First-principles data

Within DFT-r2SCAN, Hf6NiAl2 (space group Ama2) is found to have a net moment of 0.0 μB per atom. tavorite LiV(PO4)F was studied in r²SCAN+U+rVV10 (remark: the magnetic order is undecided), where its net moment equals 0.2 μB per atom. La5AgS8 (space group I-4) was studied in DFT-r2SCAN, where its net moment equals 0.0 μB per atom. CaLa2H8 (space group Immm) was studied in DFT-r2SCAN, where its net moment equals 0.0 μB per atom.